First-principles data

According to M06-2X, a germanium substitutional on oxygen (site 3 of 3) in β-YPS (dopant: Ge, 7.14%) has a calculated widest band gap in the vicinity of the Fermi level of 4.575 eV and a calculated occupied-unoccupied gap of 4.575 eV. According to DFT (r2SCAN), an oxygen substitutional on fluorine in AgPtF₆ (space group P-31c) (dopant: O, 8.33%) has a cell length a of 5.015 Å, a unit-cell parameter c of 9.905 Å, a mean nearest-neighbor distance d_NN of the dopant site of 1.838 Å and a relative change in volume per atom of -1.411 %. According to r2SCAN+D3(BJ), the (110) surface of In₃PdSc₄ (space group P4/mmm) (t_film = 9.3 Å) has a work function φ of 3.8 eV. According to DFT (r2SCAN), Au₄SrSb (space group F-43m) has a cell length a of 8.045 Å. At the DD-RSH-CAM level, V substituting for Cd in CdAs2 (space group I4122) (1 in 16) shows a calculated occupied-unoccupied gap of 0.835 eV, a net magnetic moment of the simulation cell (spin only) of 3 Bohr magnetons and a maximum local spin moment of 2.673 Bohr magnetons. At the rev-vdW-DF2 level, a neutral vacant iodine site in YHBrI (space group P-6m2) (32-atom supercell) shows a net magnetic moment of the simulation cell (spin only) of 1 Bohr magnetons and a maximum local spin moment of 0.147 Bohr magnetons. At the hybrid DFT (HSE06) level, neutral copper on the gallium site (3-fold site) in Ga₆Cu₃La₂ (space group P31m) (33-atom cell, chemical potentials of the pure elements) (remark: doubtful: it includes the strain energy of another functional's geometry) shows a formation enthalpy of 0.9 eV. According to hybrid DFT (HSE06), a tantalum substitutional on zirconium in a sheet of ordered Zr₀.₅Ti₀.₅I₂ (sublattice concentration 1/6) (remark: doubtful) has an E_vac − E_VBM of 4.3 eV. At the BEEF-vdW level, a sheet of WNb₂S₄Se₂ (space group Cm) (1 monolayer) shows an E_form of -0.9 eV atom⁻¹. According to DFT (PBEsol), the (100) surface of HfPtPdCu (space group I-4m2) (7.9 Å film) has an E_surf of 2.4 J m-2. According to HSE06+D3(BJ), a neutral vacant fluorine site (site 1 of 6) in CaSb₂F₁₂ (space group C2) (45-atom cell, chemical potentials of the pure elements) (remark: doubtful: it includes the strain energy of another functional's geometry) has a formation enthalpy of 4.8 eV. At the DFT (r2SCAN) level, a sheet of Hf4S4Te3Se shows an E_form of -1.5 eV atom⁻¹.